Calculated properties

Tersoff (force field) run on tetragonal Si₃C (P-4m2), ε_biax = +1.2% in the (001) plane finished: lowest optical phonon frequency at Γ (imaginary shown as negative) = 332.7 cm⁻¹
SevenNet-0 (machine-learned potential) run on PbB2GeO6 (R-3) finished: lowest optical phonon frequency at Γ (imaginary shown as negative) = 83.90 cm⁻¹
PET-MAD-S 1.6 (machine-learned potential) run on tetragonal tungsten molybdenum oxide (W₃MoO₁₂) (P4mm) finished: lowest optical phonon frequency at Γ (imaginary shown as negative) = -169.8 cm⁻¹
MACE-MPA-0 (machine-learned potential) run on trigonal magnesium cadmium zinc oxide (MgCdZnO₃) (P3m1), ε_biax = +1% in the (0001) plane finished: lowest optical phonon frequency at Γ (imaginary shown as negative) = 33.54 cm⁻¹
PET-MAD-S 1.6 (machine-learned potential) run on cubic titanium aluminum nitride (TiAl₃N₄) (P-43m) finished: lowest optical phonon frequency at Γ (imaginary shown as negative) = 308.7 cm⁻¹
PBEsol run on stishovite (SiO₂), -3.6% axial strain along [110] at fixed cross-section finished: lowest optical phonon frequency at Γ (imaginary shown as negative) = 202.5 cm⁻¹, mean clamped-ion dielectric constant = 3.432; vs lab value: unstrained SiO2 (phase not stated): electronic permittivity = 2.3 (square of refractive index)
PBEsol run on trigonal Zn₄S₂SeTe (P3m1) finished: lowest optical phonon frequency at Γ (imaginary shown as negative) = 39.88 cm⁻¹
PBEsol run on wurtzite InN (P63mc), +2.4% biaxial strain in the (0001) plane finished: lowest optical phonon frequency at Γ (imaginary shown as negative) = 81.73 cm⁻¹
rigid-ion Morse (force field) run on cubic barium titanium tin oxide (Ba₂TiSnO₆) (Fm-3m), at 4 gigapascals finished: lowest optical phonon frequency at Γ (imaginary shown as negative) = 129.8 cm⁻¹
MACE-MPA-0+D3(BJ) (machine-learned potential) run on cubic lithium lanthanum tin oxide (LiLaSn₂O₆) (Fm-3m) finished: lowest optical phonon frequency at Γ (imaginary shown as negative) = -251.6 cm⁻¹
MEAM (force field) run on LiMg (P-6m2), -1.5% biaxial strain in the (10-10) plane finished: lowest optical phonon frequency at Γ (imaginary shown as negative) = 87.11 cm⁻¹
PET-OMAD-S (machine-learned potential) run on Hf4Si3Ge (Cmmm) finished: lowest optical phonon frequency at Γ (imaginary shown as negative) = 89.01 cm⁻¹
MACE-MPA-0 (machine-learned potential) run on Sn2ZrTiO6 (Pmm2) (remark: doubtful: it relaxed to a cell whose proportions differ from the given one's by over 8%) finished: lowest optical phonon frequency at Γ (imaginary shown as negative) = 31.64 cm⁻¹
PBEsol run on AlBAs₂, 2D slab finished: lowest optical phonon frequency at Γ (imaginary shown as negative) = -88.02 cm⁻¹
PET-MAD-S 1.6 (machine-learned potential) run on tetragonal barium zirconium indium nitride (Ba₃Zr₃In₂N₂) (P-4m2) finished: lowest optical phonon frequency at Γ (imaginary shown as negative) = -318.6 cm⁻¹
SevenNet-l3i5 (machine-learned potential) run on trigonal yttrium scandium nitride (YSc₂N₃) (P-3m1) finished: lowest optical phonon frequency at Γ (imaginary shown as negative) = 86.74 cm⁻¹
MACE-MPA-0 (machine-learned potential) run on tetragonal chromium molybdenum boride (CrMoB₂) (I-4m2) finished: lowest optical phonon frequency at Γ (imaginary shown as negative) = 141.7 cm⁻¹
CHGNet 0.3.0 (machine-learned potential) run on cubic Mg-Cd compound Mg₃Cd (Pm-3m) finished: lowest optical phonon frequency at Γ (imaginary shown as negative) = 49.71 cm⁻¹
LDA run on BiCuSeO (P4/nmm) finished: lowest optical phonon frequency at Γ (imaginary shown as negative) = 60.43 cm⁻¹
SevenNet-0 (machine-learned potential) run on tetragonal BiLiGe₂O₆ (P4/mmm) finished: lowest optical phonon frequency at Γ (imaginary shown as negative) = -259.4 cm⁻¹
BLYP run on tetragonal hafnium zirconium nitride (HfZrN₂) (P4/mmm), ε_biax = -3% in the (001) plane finished: lowest optical phonon frequency at Γ (imaginary shown as negative) = 164.7 cm⁻¹
PBEsol run on orthorhombic Nb-Cu-Al compound Nb₂CuAl (Pmmm), ε_biax = +2% in the (001) plane finished: lowest optical phonon frequency at Γ (imaginary shown as negative) = 98.45 cm⁻¹
LDA run on titanium nitride (TiN), +1.5% axial strain along [110] at fixed cross-section finished: lowest optical phonon frequency at Γ (imaginary shown as negative) = 526.5 cm⁻¹
PET-OMat-S (machine-learned potential) run on tetragonal calcium lanthanum tantalum nitride (Ca₂LaTaN₄) (I-4m2) finished: lowest optical phonon frequency at Γ (imaginary shown as negative) = -340.9 cm⁻¹
PET-OMat-S+D3(BJ) (machine-learned potential) run on Se (P3121), +3% biaxial strain in the (0001) plane finished: lowest optical phonon frequency at Γ (imaginary shown as negative) = 108.5 cm⁻¹
PBEsol run on orthorhombic Ge₃Si₅ (Pmm2), ε_biax = +3% in the (001) plane finished: lowest optical phonon frequency at Γ (imaginary shown as negative) = 79.69 cm⁻¹
PET-OMat-S+D3(BJ) (machine-learned potential) run on orthorhombic magnesium zinc oxide (MgZnO₂) (Pmc2₁), [100] axis strained uniaxially by +2% finished: lowest optical phonon frequency at Γ (imaginary shown as negative) = 100.1 cm⁻¹
PBEsol run on tetragonal strontium titanium tin oxide (Sr₂TiSnO₆) (P4/mmm) finished: lowest optical phonon frequency at Γ (imaginary shown as negative) = -149.9 cm⁻¹, mean clamped-ion dielectric constant = 5.048
PBE+D3(BJ) run on rhombohedral Al₂TeSe (R3m) finished: lowest optical phonon frequency at Γ (imaginary shown as negative) = 54.46 cm⁻¹
PBE run on rhombohedral BaGeF₆ (R-3m), ε_biax = +2.4% in the (0001) plane (remark: doubtful) finished: lowest optical phonon frequency at Γ (imaginary shown as negative) = 48.24 cm⁻¹
PBEsol run on YInN2 (P4/mmm) finished: lowest optical phonon frequency at Γ (imaginary shown as negative) = 114.6 cm⁻¹
PBE run on tetragonal cadmium zinc sulfide (CdZnS₂) (P-4m2) finished: lowest optical phonon frequency at Γ (imaginary shown as negative) = 69.14 cm⁻¹